Sr2PdPtAg2Ge4 in C222 / r2SCAN+rVV10 (remark: doubtful: it includes the strain energy of another functional's geometry) / mixing energy relative to SrPdAgGe2 and SrPtAgGe2 in the I-4m2 structure: -1.914 meV per atom